Sr2BN2Cl (Pnma); G0W0 with the Bethe-Salpeter equation (from r2SCAN); lowest zero-momentum exciton energy EX (G0W0/BSE) 4.29 eV; calculated excitonic binding energy entering the optical bandgap 0.60 eV
CaAlBO4 (Pnma); G0W0 with the Bethe-Salpeter equation (from r2SCAN); lowest zero-momentum exciton energy EX (G0W0/BSE) 7.72 eV; calculated excitonic binding energy entering the optical bandgap 0.80 eV
LiAlS2O8 (C2/m); G0W0 with the Bethe-Salpeter equation (from r2SCAN); lowest zero-momentum exciton energy EX (G0W0/BSE) 8.77 eV; calculated excitonic binding energy entering the optical bandgap 1.36 eV
BiCaK (P4/nmm); G0W0 with the Wannier-Mott model (from r2SCAN); lowest zero-momentum exciton energy EX (G0W0/BSE) 1.98 eV
InZn2NaSe4 (R-3m); G0W0 with the Wannier-Mott model (from r2SCAN); lowest zero-momentum exciton energy EX (G0W0/BSE) 2.38 eV
Lu3SeSF5 (R3m); G0W0 with the Wannier-Mott model (from r2SCAN); lowest zero-momentum exciton energy EX (G0W0/BSE) 4.15 eV
Rb2Ac2SeS3 (P3m1); G0W0 with the Bethe-Salpeter equation (from r2SCAN); lowest zero-momentum exciton energy EX (G0W0/BSE) 3.96 eV; calculated excitonic binding energy entering the optical bandgap 0.50 eV
Na3TaS4 (P-43m); G0W0 with the Bethe-Salpeter equation (from r2SCAN); lowest zero-momentum exciton energy EX (G0W0/BSE) 3.40 eV; calculated excitonic binding energy entering the optical bandgap 2.67 eV
α-quartz SiO2 (P3121); G0W0 with the Bethe-Salpeter equation (from r2SCAN); lowest zero-momentum exciton energy EX (G0W0/BSE) 8.87 eV; calculated excitonic binding energy entering the optical bandgap 1.19 eV
YLuCl6 (R3); G0W0 with the Bethe-Salpeter equation (from r2SCAN); lowest zero-momentum exciton energy EX (G0W0/BSE) 6.48 eV; calculated excitonic binding energy entering the optical bandgap 1.64 eV
anti-Ruddlesden-Popper Sr4P2O (I4/mmm); G0W0 with the Wannier-Mott model (from r2SCAN); lowest zero-momentum exciton energy EX (G0W0/BSE) 2.43 eV
CaBiO2I (I4mm); G0W0 with the Bethe-Salpeter equation (from r2SCAN); lowest zero-momentum exciton energy EX (G0W0/BSE) 3.78 eV; calculated excitonic binding energy entering the optical bandgap 0.21 eV
BaN2H4 (I4mm); G0W0 with the Bethe-Salpeter equation (from r2SCAN); lowest zero-momentum exciton energy EX (G0W0/BSE) 4.50 eV; calculated excitonic binding energy entering the optical bandgap 0.86 eV
Nowotny–Juza ZnLiN; G0W0 with the Wannier-Mott model (from r2SCAN); lowest zero-momentum exciton energy EX (G0W0/BSE) 1.95 eV